Simulation summary

We ran PET-OMat-S+D3(BJ) (machine-learned potential) on RbKLi2Se2 (P4mm) and found that its formation energy is -1.26 eV/atom.
When HgPtCl6 (C2/m) (+3% uniaxial strain along [001], other dimensions held) is calculated with rVV10, the lowest optical phonon at the zone centre (negative if imaginary) is 43.14 cm⁻¹.
We ran DFT-PBEsol on CsAuTe (Cmcm) and found that its static dielectric constant is 8.7.
When ordered Rb0.5Li2.5Bi (P3m1) is calculated with DFT-r2SCAN, the lowest optical phonon at the zone centre (negative if imaginary) is 26.50 cm⁻¹.
When CdSiF6 (Fm-3m) is calculated with AM05, the theoretical band gap is 4.96 eV.
We ran DFT-r2SCAN on Ti3Te (Pm-3m) and found that its lattice constant a is 4.128 Å, its density is 6.403 g/cm³ and its mean distance to the nearest neighbour is 2.919 Å.
When Cu5Ga (Cmmm) (+2% biaxial strain in the (001) plane) is calculated with WC, the density of states within about 0.2 eV of the Fermi level is 0.333 states/eV per atom.
When Li4AgAu3Se4 (C2/m) (on the lattice of Li4AgAu3S4) is calculated with HLE17, the theoretical smallest direct gap is 2.507 eV.
We ran optB88-vdW on PdGeSi (I4mm) (remark: without LO-TO splitting) and found that its highest zone-center phonon is 230 cm-1.
We ran DFT-PBEsol on zinc-blende ZnS (F-43m) (-2% biaxial strain in the (110) plane) and found that its energy relative to the unstrained cell is 8.073 meV/atom and its mean in-plane stress, positive in tension is -2.997 GPa.
When Ba4P2ClBr (P2/m) is calculated with DFT-PBEsol (remark: doubtful), the mean electronic relative permittivity is 5.903 and the long-wavelength refractive index (mean over directions) is 2.430.
We ran DFT-r2SCAN on Sn2GeSi2 (R-3m) and found that its volume is 26.2 Å³/atom.